Simulation summary

RuCo$_{5}$ intermetallic in Cmmm
functional: PBEsol
electronic density of states near the Fermi level (within about 0.2 eV): 1.629 states/eV per atom
spin polarisation near the Fermi level: -10.98 %

Hf4Nb4Mo in I4/mmm, on the lattice of Ta4Nb4Mo
functional: MS-B86bl
electronic density of states near the Fermi level (within about 0.2 eV): 1.366 states/eV per atom

B2 CoSi
functional: rMS-RPBEl
electronic density of states near the Fermi level (within about 0.2 eV): 0.569 states/eV per atom
average v$_{F}$: 2.565 10⁵ m/s
spin polarisation near the Fermi level: -65.22 %
maximum local spin moment: 0.905 Bohr magnetons

SrAg$_{6}$As$_{2}$ (strontium silver arsenide) in P4/mmm
functional: vdW-DF2
electronic density of states near the Fermi level (within about 0.2 eV): 0.317 states/eV per atom

MnPt3 in P63/mmc, on the lattice of MnFe3
functional: r2SCAN
electronic density of states near the Fermi level (within about 0.2 eV): 1.599 states/eV per atom
G$_{Hill}$: 120.7 GPa
Young's modulus (Voigt–Reuss–Hill average): 330.8 GPa
single-crystal elastic constant C11: 611.6 GPa
single-crystal elastic constant C12: 324.2 GPa
single-crystal elastic constant C13: 328.2 GPa

NbAl$_{6}$ intermetallic in C2/m, +1.6% [001] uniaxial strain
functional: LDA
electronic density of states near the Fermi level (within about 0.2 eV): 0.485 states/eV per atom

MoRu$_{5}$ intermetallic in Cmmm, P = 6 GPa
functional: revTPSS
electronic density of states near the Fermi level (within about 0.2 eV): 1.052 states/eV per atom

Hf3Ru4Zn in R-3m
functional: AM05
electronic density of states near the Fermi level (within about 0.2 eV): 0.517 states/eV per atom

ordered HgSn$_{0.5}$Si$_{0.5}$As$_{2}$ in I$\bar{4}$2m
functional: PBEsol
electronic density of states near the Fermi level (within about 0.2 eV): 0.147 states/eV per atom

VSi in P213
functional: HSE06
electronic density of states near the Fermi level (within about 0.2 eV): 0.297 states/eV per atom
G$_{Hill}$: 66.02 GPa
Young's modulus (Voigt–Reuss–Hill average): 178.6 GPa
single-crystal elastic constant C11: 282.2 GPa
single-crystal elastic constant C12: 161.2 GPa
single-crystal elastic constant C44: 69.96 GPa

Ni$_{7}$Al$_{2}$ intermetallic in P$\bar{3}$m1
functional: BEEF-vdW
electronic density of states near the Fermi level (within about 0.2 eV): 0.855 states/eV per atom

SnHfReS$_{6}$ (tin hafnium rhenium sulfide) in P3m1
functional: rMS-RPBEl
electronic density of states near the Fermi level (within about 0.2 eV): 0.270 states/eV per atom
spin polarisation near the Fermi level: 51.42 %
maximum local spin moment: 0.870 Bohr magnetons